Computed values

ωB97M-V//r2SCAN+rVV10 gives Si(100)-(2×1) with one OH and one H on each dimer (OH all on the same side of the row) and adsorbed SO2 (0.85 intact molecules per nm²) (remark: not checked against measurements; at best metastable, as a reacted form is lower in r2SCAN+rVV10) an adsorption energy E_ads (negative = exothermic) of -0.53 eV.
r2SCAN+rVV10 predicts that α-cristobalite SiO2(101) with 4.9 Si-CH3 per nm² and adsorbed SiH2I2 (0.61 intact molecules per nm²) (remark: not checked against measurements) has an adsorption energy E_ads (negative = exothermic) of -0.38 eV.
ωB97M-V//r2SCAN+rVV10 predicts that an atomic H adsorbate on a bare monoclinic HfO2(001) slab (at an adsorbate coverage of 0.95 per square nanometre) (remark: not checked against measurements; the surface is metastable, as it has a lower form) has an adsorption energy E_ads (negative = exothermic) of -1.41 eV and an adsorption energy referenced to half a gas-phase H2 molecule of 0.94 eV.
HSE06-D3//r2SCAN+rVV10 predicts that NbCl5/α-Al2O3(0001) (clean surface) (0.73 intact molecules per nm²) (remark: not checked against measurements; at best metastable, as a reacted form is lower in r2SCAN+rVV10) has an adsorption energy E_ads (negative = exothermic) of -3.29 eV.
rev-vdW-DF2 gives tricarbonyl(2,3-dimethylbutadiene)ruthenium adsorbed on bare Mo(110) (0.89 intact molecules per nm²) (remark: the same calculation in r2SCAN+rVV10 missed its lab check; at best metastable, as a reacted form is lower in r2SCAN+rVV10) an adsorption energy E_ads (negative = exothermic) of -5.08 eV.